Simulation summary

With hybrid DFT (HSE06), we obtain for tetragonal Fe$_3$Al$_5$ (110) (P4/mmm) (4.1 Å thick) a net moment of 0.86 μB per atom. Calculations on tetragonal Zr$_5$VRu$_4$ (110) (P4/mmm) (9.1 Å thick) with DFT (r2SCAN) (remark: doubtful) yield a net moment of 0.03 μB per atom. With AM05, we obtain for tetragonal LaNi$_9$In$_2$ (100) (P4/mbm) (12.3 Å thick) a net moment of 0.11 μB per atom. With HSE12, we obtain for hexagonal VSn$_2$ (0001) (P6$_2$22) (4.9 Å thick) a net moment of 1.20 μB per atom. With BLYP, we obtain for β-FeB a net moment of 0.56 μB per atom. Measurements on it find a saturation moment per atom of 0.56 μB (extrapolated to 0 K). With HSE06+D3(BJ), we obtain for KOsOCl4 (C2/m) (remark: doubtful) a net moment of 0.14 μB per atom. With BEEF-vdW, we obtain for orthorhombic TiVO$_4$ (010) (Pmc2$_1$) (8.7 Å thick) a net moment of 0.17 μB per atom. Calculations on hexagonal HNiOCl (P6$_3$mc) with DFT (PBEsol) yield a net moment of 0.50 μB per atom.